Simulation summary

According to r2SCAN+rVV10, an unsupported 4-cation-layer (101) slab cleaved from ferroelectric o-Hf₀.₅Zr₀.₅O₂ (Pca21) (c as the polar axis, Hf and Zr alternating plane by plane, 1 by 2 supercell of area 74 Å² with 1 O²⁻ shifted to its positive face from its negative face) (remark: not checked against measurements; it may have no barrier to the lower form; only metastable) has an effective coordination number CN_eff for cation plane 1, starting from the surface with positive polarization charge of 4.7.
According to r2SCAN+rVV10, a freestanding TiO₂ thin film with (100) surfaces and 6 cation layers derived from the orthorhombic α-PbO₂-type structure (Pbcn) (planes indexed using lattice constants 4.5, 5.5, 4.9 Å, after adsorption of 3 H₂O on each face of the 27 Å² cell) (remark: not checked against measurements) has an effective coordination number (ECoN) of cation layer 1, counted from the surface (average of the two surfaces) of 5.6, an effective coordination number (ECoN) of cation layer 2, counted from the surface (average of the two surfaces) of 5.6 and an effective coordination number (ECoN) of cation layer 3, counted from the surface (average of the two surfaces) of 5.6.
According to r2SCAN+rVV10, a slab model of the monoclinic HfO₂ (-111) surface (P21/c, free-standing, 5 cation layers) (HF coverage of 1 per 44 Å² on each side) (remark: not checked against measurements) has an effective coordination number (ECoN) of cation layer 1, counted from the surface (average of the two surfaces) of 6.2, an effective coordination number (ECoN) of cation layer 2, counted from the surface (average of the two surfaces) of 6.8 and an effective coordination number (ECoN) of cation layer 3, counted from the surface (average of the two surfaces) of 6.8.